{"compound": "intermetallic V5Pd", "space_group": "Cmmm", "system": "-2.25% axial strain along [001] at fixed cross-section", "method": "hybrid DFT (HSE06)", "calculated energy gap [eV]": 0.00}
{"compound": "intermetallic Ta6Cd3Ag", "space_group": "Amm2", "method": "DFT (r2SCAN)", "density of states within about 0.4 eV of the Fermi energy [states/eV per atom]": 0.507}
{"compound": "zinc-blende carborundum", "system": "+4.5% biaxial strain parallel to (111)", "method": "GFN1-xTB (tight binding)", "elastic strain energy [meV atom⁻¹]": 64.15, "average in-plane stress (tensile positive) [GPa]": 18.74}
{"compound": "intermetallic Ti2Al", "space_group": "P-62m", "method": "SOGGA", "density of states within about 0.2 eV of the Fermi energy [states/eV per atom]": 0.695}
{"compound": "CdPb2Zn2Se5 (cadmium lead zinc selenide)", "space_group": "R3m", "method": "DFT-LDA", "remark": "doubtful: it includes the strain energy of another functional's geometry", "heat of formation [eV atom⁻¹]": -0.39}
{"compound": "LiLuNiSn", "space_group": "F-43m", "system": "+2% biaxial strain in the (001) plane", "method": "DFT-LDA", "remark": "without LO-TO splitting", "highest phonon wavenumber at q = 0 (without LO–TO splitting) [cm^-1]": 381}
{"compound": "Al2CaF2O8Si2Sr", "space_group": "C2", "method": "DFT (r2SCAN)", "remark": "doubtful", "harmonic mean of the directional hole effective masses [m₀]": 3.040}
{"compound": "intermetallic Ti5Fe", "space_group": "P4/mmm", "method": "PET-OMat-S (machine-learned potential)", "isotropic shear modulus μ (Hill approximation) [GPa]": 48.69, "E_Hill [GPa]": 128.4, "elastic constant C11 [GPa]": 215.8, "elastic constant C12 [GPa]": 65.59, "elastic constant C13 [GPa]": 82.80, "elastic constant C33 [GPa]": 169.5}
{"compound": "TiSi2C3", "space_group": "I-4m2", "method": "DFT (PBEsol)", "volume [Å³ per atom]": 11.2}
{"compound": "KNaSnF6 (potassium sodium tin fluoride)", "space_group": "P312", "system": "same cell size and shape as KNaTiF6", "method": "DFT (r2SCAN)", "calculated lowest direct bandgap [eV]": 6.705}
{"compound": "intermetallic BaScMg2In2", "space_group": "P-3m1", "method": "r2SCAN-L", "calculated energy gap [eV]": 0.00}
{"compound": "SrRuRhAs2", "space_group": "I-4m2", "method": "hybrid DFT (HSE06)", "remark": "without LO-TO splitting", "highest phonon wavenumber at q = 0 (without LO–TO splitting) [cm^-1]": 278}